Simulation summary

transition-state theory on r2SCAN+rVV10 (no better than guessing on published processes) run on W(110) (clean) vs. a-SiO2 (4.1 OH nm⁻²), initial uptake of HfCl4 after the inhibitor benzaldehyde (100 Pa; a full layer wherever it stays), precursor at 10 Pa (remark: this method missed its lab check on sticking probabilities; first steps on ideal surfaces, not a film's selectivity; one patch of a glass that a learned potential made; the limits are for a further step that takes 1 s or no time; the slab has a lower form; this approach missed its lab check on selectivity; uptake on W(110) is rough) finished: lower limit of log10 of the uptake-rate ratio W(110)/SiO2 at 250 °C = -1.5, lower limit of log10 of the uptake-rate ratio W(110)/SiO2 at 350 °C = -4.1, upper end of the range of log10(rate on W(110) / rate on SiO2) for uptake at 250 °C = 0.0, upper end of the range of log10(rate on W(110) / rate on SiO2) for uptake at 350 °C = 0.0